diffusion of the Co vacancy along the coincidence interface of B20 CoSi(001) with two sheets of graphene, matched at 4:15 surface cells, rotated by 15°, graphene strained by 0.8% and -3% by rev-vdW-DF2 (remark: the same calculation in r2SCAN missed its lab check; an idealized interface; not relaxed in its magnetic state; the saddle's electronic state is unsure; the interface was relaxed in a higher electronic state) -> lowest activation energy for migration along the boundary minus that in the bulk -0.84 eV, migration barrier in the easiest direction minus the bulk's, plus the segregation energy -1.38 eV
diffusion of the Al self-interstitial along the coincidence interface of CoAl(110) with Si-terminated 3C-SiC(111), matched at 8:11 surface cells, rotated by 12.4°, SiC strained by 3.1% and -3.3% by RPBE (remark: the same calculation in r2SCAN missed its lab check; an idealized interface; metastable, as the host can rebuild around the defect; the host has moments that may be an artifact; not relaxed in its magnetic state; may depend on the cell's width; the defect's lowest form includes an antisite, and might come apart; a path might leave an antisite behind; the interface was relaxed in a higher electronic state) -> lowest activation energy for migration along the boundary minus that in the bulk 0.93 eV, migration barrier in the easiest direction minus the bulk's, plus the segregation energy -3.76 eV
diffusion of the Al interstitial or interstitialcy along the Σ13 (510)[001] symmetric tilt grain boundary in diamond-cubic Si, charge +1 by r2SCAN meta-GGA (remark: not checked against measurements; no finite-size charge correction; not relaxed in its magnetic state) -> lowest activation energy for migration along the boundary minus that in the bulk 0.10 eV
aluminum self-interstitial diffusing along the symmetrical Σ3 (112)[1-10] tilt boundary in CsCl-structured RuAl by RPBE (remark: not checked against measurements; the defect's lowest form includes an antisite, and might come apart; a path might leave an antisite behind) -> lowest activation energy for migration along the boundary minus that in the bulk 0.03 eV, migration barrier in the easiest direction minus the bulk's, plus the segregation energy -1.08 eV
diffusion of the Ni self-interstitial along the (011) twin boundary in MnP-type NiSi by RPBE (remark: not checked against measurements; a path might leave an antisite behind) -> lowest activation energy for migration along the boundary minus that in the bulk -0.73 eV, migration barrier in the easiest direction minus the bulk's, plus the segregation energy -0.92 eV
diffusion of an interstitial Al atom along the Σ5[001](210) symmetric tilt GB in NiAl (CsCl structure) by r2SCAN meta-GGA (remark: not checked against measurements; a path might leave an antisite behind; may depend on the cell's width; the defect's lowest form includes an antisite, and might come apart) -> lowest activation energy for migration along the boundary minus that in the bulk 0.54 eV, migration barrier in the easiest direction minus the bulk's, plus the segregation energy -3.37 eV
diffusion of the Si self-interstitial along the Σ5 (210)[001] symmetric tilt grain boundary in fluorite NiSi2 by RPBE (remark: not checked against measurements; the defect's lowest form includes an antisite, and might come apart) -> lowest activation energy for migration along the boundary minus that in the bulk -0.39 eV, migration barrier in the easiest direction minus the bulk's, plus the segregation energy -3.76 eV
diffusion of the Si self-interstitial along the coincidence interface of Si-terminated CoSi2(111) with N-terminated WC-type TaN(0001), matched at 7:12 surface cells, rotated by 10.9°, TaN strained by -2.2% and -2.2% by RPBE (remark: the same calculation in r2SCAN missed its lab check; an idealized interface; a path might leave an antisite behind; the defect's lowest form includes an antisite, and might come apart; a lower structure may exist; the clean interface may be only metastable) -> lowest activation energy for migration along the boundary minus that in the bulk -0.34 eV, migration barrier in the easiest direction minus the bulk's, plus the segregation energy -2.48 eV
diffusion of the Si self-interstitial along the Σ11 (113)[1-10] symmetric tilt grain boundary in fluorite CoSi2 by DFT (PBEsol) (remark: not checked against measurements; may depend on the cell's width; the defect's lowest form includes an antisite, and might come apart) -> lowest activation energy for migration along the boundary minus that in the bulk -1.67 eV, migration barrier in the easiest direction minus the bulk's, plus the segregation energy -1.96 eV
diffusion of the Al self-interstitial along the coincidence interface of RuAl(110) with Ti-terminated TiN(111), matched at 13:21 surface cells, rotated by 11.3°, TiN strained by 1.7% and -1.2% by DFT (PBEsol) (remark: the same calculation in r2SCAN missed its lab check; an idealized interface; the defect's lowest form includes an antisite, and might come apart; may depend on the cell's width; a path might leave an antisite behind) -> lowest activation energy for migration along the boundary minus that in the bulk 0.74 eV, migration barrier in the easiest direction minus the bulk's, plus the segregation energy -1.22 eV
diffusion of the Al self-interstitial along the coincidence interface of NiAl(110) with two sheets of graphene, matched at 9:20 surface cells, rotated by 30°, graphene strained by 0.8% and -1.2% by RPBE+D4 (remark: the same calculation in r2SCAN missed its lab check; an idealized interface; its dispersion energy is unsure; the defect's lowest form includes an antisite, and might come apart) -> lowest activation energy for migration along the boundary minus that in the bulk 0.43 eV, migration barrier in the easiest direction minus the bulk's, plus the segregation energy -4.24 eV
diffusion of the Al vacancy along the coincidence interface of RuAl(110) with Ti(0001), matched at 10:18 surface cells, rotated by 5.3°, Ti strained by -2.2% and -4.2% by DFT (PBEsol) (remark: the same calculation in r2SCAN missed its lab check; an idealized interface; metastable, as the host can rebuild around the defect; not relaxed in its magnetic state) -> lowest activation energy for migration along the boundary minus that in the bulk -0.01 eV, migration barrier in the easiest direction minus the bulk's, plus the segregation energy -0.86 eV